Simulation summary

A H interstitial in dititanium nitride (No. 136) (most stable position, H coordination: 4 Ti, H source: H2(g)) was studied in PBEsol on rescaled r2SCAN geometries (remark: not checked against measurements), where its energy of solution ΔE_sol (ZPE not included) equals -0.64 eV and its solution energy including r2SCAN zero-point energy equals -0.57 eV.

Within B2GP-PLYP-D3(BJ)//ωB97X-D3(BJ), the gas-phase dissociation SiH(NEt2)2 → Si(NEt2)2 + H (remark: not checked against measurements) is found to have a bond dissociation energy (BDE) at 0 K of 1.87 eV.

Within r2SCAN+rVV10, a C atom (bonded to 3 H and Al; one of 2 alike) of intact adsorbed AlHMe2 on Ru(0001) slab with an ordered (2×2) overlayer of O adatoms in threefold hcp positions (¼ monolayer) (coverage 0.99 × 10¹⁴ cm⁻²) (remark: partly dissociated, with a bond stretched by over 18%; at best metastable, as a reacted form is lower) is found to have a minimum C–H bond length of 1.09 Å, a d_max(C–H) of 1.10 Å, an internuclear distance of the carbon-aluminum bond of 1.96 Å and a height relative to the topmost heavy atom of the surface before adsorption of 2.3 Å.

thermal ALD of NiSi on Ni/Si-terminated NiSi(111) from Ni(iPr-amd)2, then SiH4 (doses: 10 Pa for 2 s then 100 Pa for 10 s, with 5 s purges, iPr-amd: N,N'-diisopropylacetamidinate) was studied in a mean-field microkinetic model on optB88-vdW//rev-vdW-DF2 (worse than guessing on published processes) (remark: this model missed its lab check; growth from the precursor alone may be false; the precursor already loosens a ligand as it lands; the model has no sink for the precursor's carbon, so any that stays limits growth; no growth of NiSi, with solid C favoured; that may be false, as this functional puts deposition too far uphill), where its net growth per cycle of nickel at a deposition temperature of 200 °C equals 0.00 atoms/nm², its net growth per cycle of silicon at a deposition temperature of 200 °C equals 0.00 atoms/nm², its net growth per cycle of nickel at a deposition temperature of 400 °C equals 0.024 atoms/nm² and its net growth per cycle of silicon at a deposition temperature of 400 °C equals 0.048 atoms/nm².

Within r2SCAN+rVV10, a shorted capacitor of polar (Pca21) HfO2 (001) between Nb-ended NbN(111) electrodes (8 cation planes thick, rock-salt NbN strained to fit the film, abrupt single-domain model, polarization counted from cubic fluorite, at the interface that the polarization points toward) (remark: not checked against measurements) is found to have an areal density of contacts between oxygen in the film and niobium in the electrode of 10.2 per nm², a closest O(film)···Nb(electrode) contact of 2.09 Å, a ⟨d⟩ of O(film)–Nb(electrode) contacts of 2.19 Å, an areal density of contacts between hafnium in the film and niobium in the electrode of 29.3 per nm², a closest Hf(film)···Nb(electrode) contact of 2.90 Å and a ⟨d⟩ of Hf(film)–Nb(electrode) contacts of 3.33 Å.

Within r2SCAN, an O atom (bonded to 1 Ga and 2 Zn; 2.78 Å from the defect) at an O vacancy (charge 0; the missing O was bonded to 1 In and 2 Ga; nearest metals Ga at 1.5 Å, In at 1.7 Å, Ga at 2.5 Å, Zn at 3.3 Å and In at 3.4 Å) in low-density amorphous structure of InGaZnO4 at 5.53 grams per cubic centimetre (remark: not checked against measurements; a learned potential made the glass; with the core hole its sign may differ) is found to have a ΔE_B(O 1s, initial state) with respect to the pristine-film O average of -0.53 eV and a defect-induced initial-state shift in the O 1s binding energy of the same atom of -0.43 eV.

The band of the umbrella of CH3 bonded to Ga (2 modes per cell) at the reacting site after the step O-H* + GaMe3 → O-GaMe2* + CH4 on SiO2(101) (α-cristobalite, 4.9 single silanols/nm²) (simulation cell of 1.6 nm²) was studied in r2SCAN+rVV10 (remark: such values missed their lab check in r2SCAN+rVV10; the product may have lower forms), where its min. harmonic freq. in the band equals 1226 cm⁻¹ and its max. harmonic freq. in the band equals 1231 cm⁻¹.

MoOCl4 adsorbed on bare Rh(111) (coverage 1.01 per nm², intact) was studied in vdW-DF2 (remark: at best metastable, as a reacted form is lower in r2SCAN+rVV10), where its minimum Cl-Rh distance between adsorbate Cl and surface Rh equals 2.49 Å.

Within PBEsol, N at the Ir(111)/TaN(0001) coincidence interface with Ta-terminated WC-type TaN (one impurity atom per 1.02 nm², near-coincidence match of 16:13 surface cells, in-plane rotation 13.9°, misfit accommodated by straining TaN 2.7% and 2.7%) (remark: the same calculation in r2SCAN missed its lab check; an idealized interface, with no sites tried inside the TaN; the conductor would break within itself first) is found to have a solute-induced change in the work of separation per solute atom in the Rice-Wang model, solute on the Ir side after fracture (negative = embrittling) of -0.17 eV.

monoclinic (P21/c) ZrO2 with Y on 18.8% of the cation sites and compensating vacancies on 4.69% of the O sites (stress-free, one quasi-random Zr26Y6O61 cell) was studied in r2SCAN+rVV10, where its monoclinic cell angle equals 98.5 ° and its unit-cell volume per cation site equals 35.98 Å³.

Within PBEsol on HSE06 geometries, O on C's site next to a vacancy of C in C (Fd-3m) (charge 0, spin 1, about C3v symmetry, nucleus: C with 4 C at 1.54 to 1.55 Å, 2.45 Å from the atom with the most spin, mean of 6 alike) is found to have an isotropic ¹³C hyperfine coupling constant of 13.7 MHz, a b(¹³C) (where A∥ = a + 2b) of 1.93 MHz and an integrated spin magnetization in the atom's Voronoi volume of 0.030 electrons.

Within PW6B95-D3(BJ)//ωB97X-D3(BJ), the reactant complex of the gas-phase ligand exchange Si(CH3)3(N(CH3)2) + AlCl3 → SiCl(CH3)2(N(CH3)2) + Al(CH3)Cl2 (spin multiplicity 1) (remark: not checked against measurements) is found to have an enthalpy relative to the separated reactants at 298 K of -171.4 kJ mol⁻¹.

Within HSE06, a C dopant on an O site in rutile stannic oxide (No. 136) (charge -1, spin 1/2, about C2v symmetry, nucleus: Sn with 5 O at 2.06 to 2.12 Å and 1 C at 2.08 Å, 2.08 Å from the atom with the most spin, mean of 3 alike) (remark: the isotropic part lacks core polarization) is found to have a smallest-magnitude principal value of the ¹¹⁹Sn hyperfine tensor of 638 MHz, a ¹¹⁹Sn hyperfine A-tensor eigenvalue with the second-largest absolute value of 666 MHz and a principal ¹¹⁹Sn hyperfine coupling constant of largest magnitude of 689 MHz.

the WCl5⁺ + OH⁻ channel in the electron-impact ion-pair dissociation of gas-phase WCl5(OH) was studied in PBE0-D3(BJ)//ωB97X-D3(BJ) (remark: not checked against measurements), where its thermochemical threshold E_th(0 K) equals 9.80 eV.

Within rev-vdW-DF2//r2SCAN+rVV10, the reaction O-H* + MoCl5 → O-MoCl4* + HCl at a full inhibitor layer of butanethiol (bound by BuSH + OH* → C4H9S* + H2O; 2.7 per nm²) on a-TiO2 with an OH site density of 4.1 sites/nm² (supercell area of 1.46 nm²) (remark: not checked against measurements; a lower path may exist; an unconfirmed saddle; one patch of a glass that a learned potential made) is found to have an apparent activation energy relative to the separated reactants of -0.07 eV, an activation energy from the adsorbed state of 1.38 eV and an inhibitor-induced shift in transition-state energy (inhibited minus uninhibited surface, each at its best site) of 0.64 eV.

the aqueous cleavage of the Si-Si bond of SiF2-Si on an edge of a ten-atom cage cut from silicon and capped with H, as on a (100) face (a cluster model of silicon) by HF (3 further explicit waters, etchant at 1 mol/L, associative path) was studied in r2SCAN-D4/SMD//B3LYP-D4 (remark: this method missed its lab check; in ωB97M-V/SMD it lies below a neighboring minimum, so is no barrier from that side), where its Gibbs free energy of the first transition state (Si-F bond formation and H transfer) relative to the separated reactants at 25 °C equals 30.9 kJ mol⁻¹.

Within HSE06, an N dangling bond (backed by three Ga) near the interface of SiO2 on GaN(1-100) (0.8 Å into the GaN from interface 1, total charge 0, reaction: N• + H2 → N-H + H) (remark: one path at one site in one model; the products have a lower arrangement; not checked against measurements) is found to have an E_a,rev of 0.56 eV and an E_FS − E_IS of -0.49 eV.

The reaction SiMe2(tBu)(NMe2) → SiMe2(tBu)* + NMe2* (SiMe2(tBu)(NMe2) = (tert-butyl)(dimethylamino)dimethylsilane) on a-Al2O3 with an OH site density of 7.2 sites/nm² (1.11 nm² periodic slab, gas held at 10 Pa) was studied in transition-state theory on rev-vdW-DF2//r2SCAN+rVV10 (remark: this method missed its lab check on sticking probabilities; a lower path may exist; one patch of a glass that a learned potential made; other bonds change too; the slab has a lower form; with estimated vibrations), where its log10 of the net turnover frequency in s⁻¹ at 150 °C, neglecting competing reactions equals -19.0, its log10 of the net turnover frequency in s⁻¹ at 250 °C, neglecting competing reactions equals -16.2, its log10 of the net turnover frequency in s⁻¹ at 350 °C, neglecting competing reactions equals -14.2 and its log10 of the net turnover frequency in s⁻¹ at 450 °C, neglecting competing reactions equals -13.0.

Within DD-PBE0 + transition-state theory with r2SCAN prefactors, interstitial H in amorphous In-Ga-Zn oxide (In:Ga:Zn = 5:1:6) (mean over sites) (remark: a learned potential made the glass; not checked against measurements) is found to have a log10 k_hop(100 °C) in s⁻¹, minimum-E_a H⁺ transfer to a neighbouring O, defect charge +1 of 5.9, a log10 k_hop(250 °C) in s⁻¹, minimum-E_a H⁺ transfer to a neighbouring O, defect charge +1 of 7.9 and a log10 k_hop(400 °C) in s⁻¹, minimum-E_a H⁺ transfer to a neighbouring O, defect charge +1 of 9.0.

the reaction NH3* → NH2* + H* on Mo(110) precovered with 1.7 C6H6 per nm² (1.75 nm² cell) was studied in RPBE//rev-vdW-DF2 (remark: not checked against measurements), where its reaction energy E_rxn, non-interacting separate adsorbates equals -0.78 eV.

Within transition-state theory on HSE06-D3(BJ)//r2SCAN+rVV10, the reaction Si2H6(g) → Si2H5* + H* (dissociative adsorption; Si2H5 goes to the Ge atom and H to the Si atom) at the two atoms of one dimer (bare Si and bare Ge) on clean Si(001)-2x1 (surface supercell of 2.36 nm²) (remark: r2SCAN+rVV10 missed its lab check on barriers) is found to have a log10 of the number of barrier crossings per second per free site from the gas at 1 Torr, 400 °C of 4.3, a log10 of the number of barrier crossings per second per free site from the gas at 1 Torr, 600 °C of 3.6, a log10 of the number of barrier crossings per second per free site from the gas at 1 Torr, 800 °C of 3.2, a log10 of the number of barrier crossings per second per free site from the gas at 1 Torr, 1000 °C of 3.0, a log₁₀ of the first-order rate constant for reaction from the adsorbed state, in s⁻¹, at 400 °C of 8.9 and a log₁₀ of the first-order rate constant for reaction from the adsorbed state, in s⁻¹, at 600 °C of 9.5.

flake-C13 adsorbed on Ir(211) (flake-C13: three fused rings of six bare carbon atoms, around one that they share) was studied in optB88-vdW//rev-vdW-DF2 (remark: the same calculation in rev-vdW-DF2 missed its lab check), where its E_f (vs. CH4(g), H2(g)) equals 20.55 eV.

Within r2SCAN, an O atom (bonded to 2 In, 1 Ga and 1 Zn; 3.56 Å from the defect) at interstitial H (charge +1; as a hydroxyl; nearest metals Zn at 2.3 Å, In at 2.6 Å, Ga at 2.7 Å, In at 2.7 Å and In at 2.9 Å) in amorphous In-Ga-Zn-O (In:Ga:Zn = 4:1:1) (remark: not checked against measurements; a learned potential made the glass; includes a lasting rearrangement of the glass; without the cell's charged background, about 0.2 eV higher per unit of positive charge; with the core hole its sign may differ) is found to have a ΔE_B(O 1s, initial state) with respect to the pristine-film O average of 0.46 eV and a defect-induced initial-state shift in the O 1s binding energy of the same atom of 0.46 eV.

A Ga atom (bonded to 4 O; to 5 O without the defect; 2.62 Å from the defect) at an O vacancy holding one H (charge -1; as H on metal; the missing O was bonded to 3 Ga; nearest metals In at 1.6 Å, Zn at 1.7 Å, In at 2.6 Å, Ga at 2.7 Å and Zn at 3.9 Å) in amorphous In-Ga-Zn-O (In:Ga:Zn = 1:2:1) was studied in HSE06 on r2SCAN geometries (remark: such values missed their lab check; a learned potential made the glass; metals trap two of the electrons, and in HSE06 such forms are almost never as stable as charge +1), where its ⁷¹Ga quadrupole coupling C_Q (eQV_zz/h) equals -14.2 MHz.

Within B2GP-PLYP-D3(BJ)//ωB97X-D3(BJ), the gas-phase dissociative electron attachment e⁻ + SiMe2(OMe) → SiMe(OMe) + CH3⁻ (remark: not checked against measurements) is found to have a thermochemical threshold E_th(0 K) of 2.22 eV.

Within PBE0-D3(BJ), the gas-phase reaction SnH3Cl → SnH3 + Cl is found to have a d(Sn-Cl) to the leaving ligand in the reactant of 2.336 Å, a total Mayer-Wiberg bond order to the leaving ligand of 0.83, a relaxed force constant of the cleaved bond, before cleavage of 219 N/m, a sum of Bader atomic charges over the leaving ligand in the reactant of -0.60 e and a D_e (frozen fragment geometries) of 395 kJ mol⁻¹.

Within RPBE on rescaled PBEsol geometries, the (110) surface of CoSi2 (fluorite structure, unreconstructed, terrace ending in a whole Si-Co-Si layer, vicinal to (111), third lowest-energy edge termination in PBEsol at midway chemical potentials, whose least coordinated atom is Co with 4 neighbours, with 1 fewer Si atom per period than the crystal and its terraces would have) (remark: not checked against measurements) is found to have an electron work function of 4.28 eV.

Within HSE06 ΔSCF on r2SCAN+rVV10 geometries, a Cl atom (in ClMoO2; bonded to Mo, and to Ga of the surface) of the adsorbed product of the step MoO2Cl2 → MoO2Cl* + Cl* on clean GaN(10-10) slab (coverage 1.01 × 10¹⁴ cm⁻²) (remark: not checked against measurements; the product may have lower forms) is found to have a Cl 2p3/2 BE shift (reference: Cl attached to Mo in MoO2Cl2 vapor) of -2.56 eV.

Within HSE06, an adatom of Ga on free-standing monolayer GaSe (remark: such values missed their lab check) is found to have a (+/0) thermodynamic transition level above the valence band edge of 2.21 eV, a (+/0) thermodynamic transition level below the conduction band edge of 0.64 eV, an ε(+1/0) − E_vac of -4.10 eV, a (0/-) thermodynamic transition level above the valence band edge of 2.27 eV, a (0/-) thermodynamic transition level below the conduction band edge of 0.58 eV and an ε(0/-1) − E_vac of -4.04 eV.

Within DD-RSH-CAM, Sc on Hf's site in HfZrO4 (Cmmm) (remark: a lower state may be missing; a further charge may be stable; this method missed its lab check) is found to have a lowest stable charge state of -1 e.

an interstitial Ni impurity in hydrogenated silicon nitride dielectric (amorphous SiN:H, [H] = 20 at.%) (q = 0, mean over supercells) was studied in DD-PBE0 on r2SCAN geometries (remark: not checked against measurements; the glass is a bond-switching model; an electronic state is unsure), where its E_m (10 Å, from lowest-energy site) equals 1.99 eV.

The removal of one surface atom as CuH(g) on H-adsorbed Cu(100) (θ = 15.8 H/nm², initially adsorbate-free surface) (cell area 1.01 nm²) was studied in r2SCAN+rVV10 (remark: not checked against measurements; a rebuilt layer, which a real surface needn't reach; an upper bound), where its energy required for removal at the least strongly held site found, any ligands being taken from the surface equals 3.49 eV.